DFT results

[r2SCAN+rVV10 on rescaled PBEsol geometries] Ru in P63/mmc, adsorbed atomic H on the (0001) surface, unreconstructed, with the A step (close-packed, with a square microfacet), on the vicinal (01-19) surface with terraces 10.5 Å wide on average, between A and B steps in turn, one H per 8.1 Å of step, with H at the step, bonded to 2 Ru of the step's edge (remark: not checked against measurements): energy relative to its best terrace site = -0.01 eV
[PBEsol] Cu in Fm-3m, H atom adsorption on the (111) surface, H in an hcp hollow at the {100}-microfaceted (A) step of unreconstructed (557), coordinated to 2 step-edge Cu and 1 terrace Cu, terrace width 12.4 Å, H spacing 7.6 Å along the step (remark: not checked against measurements): energy relative to its best terrace site = -0.07 eV